Simulation summary

| Compound | Symmetry | Case | Functional | Result |
|---|---|---|---|---|
| CeIrIn5 | P4/mmm | point defect Ga_In (12-fold site), 1 out of 20 | GGA-PBEsol | density of states within about 0.4 eV of the Fermi energy 1.122 states/eV per atom; spin polarization near the Fermi level 37.27 %; maximum local spin moment 0.573 μ_B |
| FeNiSe4 | C2/m | point defect Co_Ni, 1 out of 6 | r²SCAN+rVV10 | density of states within about 0.4 eV of the Fermi energy 0.516 states/eV per atom; spin polarization near the Fermi level -13.25 %; net μ_spin per cell 13.07 μ_B; maximum local spin moment 2.456 μ_B |